{"formula": "GdYCu4", "sg": "Imm2", "xc": "r2SCAN", "G-modulus [GPa]": 20, "E-modulus [GPa]": 55}
{"formula": "NdZrB2S", "sg": "P3m1", "xc": "PBE", "G-modulus [GPa]": 107, "E-modulus [GPa]": 256}
{"formula": "MgWN2", "sg": "P63/mmc", "xc": "r2SCAN", "G-modulus [GPa]": 214, "E-modulus [GPa]": 512}
{"formula": "ZrTiHgZn", "sg": "F-43m", "xc": "r2SCAN", "G-modulus [GPa]": 39, "E-modulus [GPa]": 105}